Computed values

compound, space group, system, method, remark, ²⁷Al isotropic hyperfine coupling constant [MHz], axial part b of the aluminum-27 hyperfine interaction (A∥ = A_iso + 2b) [MHz]
aluminum nitride AlN, -, "O_N-Si_Al pair, charge +1, spin 1/2, about Cs symmetry, nucleus: Al with 4 N at 1.87 to 1.90 Å, 6.38 Å from the atom with the most spin, mean of 2 alike", PBEsol on HSE06 geometries, "this charge is never the stable one; rough, as it's sensitive to the k-mesh; the isotropic part lacks core polarization", 8.75, -0.14
θ-Al2O3, C2/m, "Mg on Al's site next to interstitial H, charge +1, spin 1/2, on the Al site with 6 O at a mean 1.93 Å, about C1 symmetry, nucleus: Al with 4 O at 1.73 to 1.83 Å, 1.83 Å from the atom with the most spin", DD-PBE0 on HSE06 geometries, "HSE06, which gave the structure, may spread the hole too far; the isotropic part lacks core polarization", -23.1, 1.40